[HISS] one added water molecule (whole or as two hydroxyls) in amorphous In-Zn oxide (In:Zn = 2:1), at a site beside a void where it rests at charge 0 as two hydroxyls, with O bonded to In at 2.20 Å, In at 2.31 Å, In at 2.40 Å, and O bonded to Zn at 2.02 Å, In at 2.26 Å, Fermi level at the conduction band minimum, against water vapour (remark: a learned potential made the glass; not checked against measurements, and a related check on crystals missed; without dispersion; one site in one model): defect formation energy, q = 0 = -1.41 eV
[r²SCAN] In-Ga-Zn oxide (amorphous, 2:1:1 metal atomic ratio), O atom (bonded to 1 In and 3 Zn; 3.19 Å from the defect) at an O vacancy (charge +2; the missing O was bonded to 1 In, 1 Ga and 2 Zn; nearest metals Zn at 1.9 Å, Ga at 2.0 Å, In at 2.0 Å, Zn at 2.7 Å and Zn at 3.7 Å) (remark: not checked against measurements; a learned potential made the glass; includes a lasting rearrangement of the glass; without the cell's charged background, about 0.2 eV higher per unit of positive charge; with the core hole its sign may differ): O 1s BE shift (initial state only) vs. mean O BE of the defect-free film = -0.08 eV, initial-state O 1s core-level binding energy shift relative to the same atom in the defect-free structure = 0.01 eV
[r²SCAN] extra aluminum atom in a low-density model of amorphous SiO2, charge q = +2, EF − E_VBM = Eg/2, mean of the per-cell minimum-energy sites (remark: not checked against measurements; the glass is a bond-switching model; charge or spin leaves the guest in some cells): E_sol (ref. bulk Al) = 2.92 eV, solution energy referenced to the isolated Al atom = -0.67 eV
[ωB97M-V/C-PCM//B3LYP-D4] aqueous cleavage of the Si-Si bond of SiH2(OH)-SiH2PH2 (a cluster model of phosphorus-doped silicon) by F⁻, 1 M etchant, 3 more waters treated explicitly, associative channel (remark: this method missed its lab check): largest free energy barrier at 25 °C measured from the reactants or any preceding minimum = 47.0 kJ/mol, log10 of the Eyring rate constant per bond (s⁻¹) at 25 °C and 1 M etchant = 4.6
[r²SCAN] monoclinic HfO2, aluminum–aluminum defect pair (Al_Hf–Al_Hf), charge state 0: O Bader charge averaged over 2 atoms located 4.0 Å from the center of the defect = -1.40 e, Hf Bader charge averaged over 2 atoms located 5.0 Å from the center of the defect = 2.64 e
[rev-vdW-DF2 with HSE06 band edges] sphalerite ZnTe, yttrium on the zinc site, μi = μi(pure element) for every species (remark: not checked against measurements): formation energy with the Fermi level at midgap = -0.55 eV, favored charge state for the Fermi level at the gap center = 1 e
[HISS] F on O's site in amorphous In-Ga-Zn oxide (In:Ga:Zn = 5:1:6), at an O site originally bonded to Ga at 1.90 Å, Zn at 1.97 Å, In at 2.11 Å, Zn at 2.12 Å (remark: a learned potential made the glass; not checked against measurements; one site in one model): O vacancy filling energy relative to ½F2 (q = 0 empty, q = +1 filled, EF at the CBM, negative if exothermic) = -4.94 eV, O vacancy filling energy relative to ½F2 (q = +2 empty, q = +1 filled, EF at the CBM, negative if exothermic) = -4.88 eV
[r2SCAN+rVV10] 6-atom gold cluster supported on hydroxylated α-Al2O3(0001) bearing 15.3 bridging OH per square nanometre, lowest-energy non-flat-lying structure: smallest Au-Au separation within the cluster = 2.59 Å, distance to the nearest surface O atom = 2.26 Å, cluster charge by Bader (QTAIM) partitioning = -0.17 e, Hirshfeld net spin population N↑ − N↓ of the cluster = 0.0 Bohr magnetons, adhesion energy of the cluster to the support, without cluster relaxation energy (positive = attractive) = 2.15 eV
[r2SCAN+rVV10] adsorbate-free Mo (110) facet, C atom (bonded to 3 F and C) of intact adsorbed CF3COOH, at a coverage of 0.89/nm²: shortest C–F bond length = 1.34 Å, d_max(C–F) = 1.36 Å, d_C-C = 1.52 Å, height relative to the topmost heavy atom of the surface before adsorption = 3.3 Å
[transition-state theory on PBE0-D3(BJ)] gas-phase reaction Te(NEtMe)2 → TeH(NEtMe) + MeN=CHMe (remark: not checked against measurements): log10 of the first-order rate coefficient at the high-pressure limit, in s⁻¹, at 200 °C = -6.5, log10 of the first-order rate coefficient at the high-pressure limit, in s⁻¹, at 300 °C = -3.0, log10 of the first-order rate coefficient at the high-pressure limit, in s⁻¹, at 400 °C = -0.5
[HSE06 on r2SCAN geometries] Ga-doped 4H-SiC (P6₃mc, 1.56% of C sites substituted, 7.6×10²⁰ cm⁻³), neutral dopant in a periodic supercell, hexagonal site with 4 Si neighbors, undoped r2SCAN lattice parameters, 3m site symmetry, without SOC (remark: not checked against measurements; another form is close in energy, and other methods may prefer it): percentage contribution of gallium to the conduction band minimum (CBM) = 1.8 %, minority-spin CBM minus majority-spin CBM = 0.006 eV
[B2GP-PLYP-D3(BJ)//ωB97X-D3(BJ)] gaseous LaBr, name: lanthanum monobromide (remark: a ground state's spin is unsure; not a one-electron transition, so may not be a spectrum's first strong band): IP_vert = 5.70 eV
[rev-vdW-DF2] layer of Rh adatoms on the Rh(111) surface, surface cell area 1.01 nm² (remark: lies above a mixture of thinner and denser layers in rev-vdW-DF2): Φ at 4.0 adsorbates per nm² = 4.83 eV, q_Bader per adsorbate (average, 4.0 nm⁻²) = -0.01 e, Φ at 6.0 adsorbates per nm² = 4.78 eV, q_Bader per adsorbate (average, 6.0 nm⁻²) = -0.02 e, Φ at 7.9 adsorbates per nm² = 5.02 eV, q_Bader per adsorbate (average, 7.9 nm⁻²) = -0.03 e
[ωB97M(2)//PBE0-D3(BJ)] gas-phase reaction Mo(NEt2)5 → Mo(NEt2)4 + NEt2 (remark: not checked against measurements): bond strength as the dissociation enthalpy at T = 298 K = 108.2 kJ/mol
[PBEsol on HSE06 geometries] low quartz (SiO2), oxygen–tin defect pair (O_i–Sn_Si), charge +1, spin 1/2, about C1 symmetry, nucleus: Sn with 5 O at 1.88 to 2.24 Å, part of the defect, 2.2 Å from the atom with the most spin: net unpaired spin inside the atomic Voronoi polyhedron = -0.003 electrons
[B2GP-PLYP-D3(BJ)//ωB97X-D3(BJ)] process GeFI(g) + e⁻ → GeF(g) + I⁺(g) + 2e⁻ (remark: not checked against measurements): 0 K thermochemical threshold energy = 13.17 eV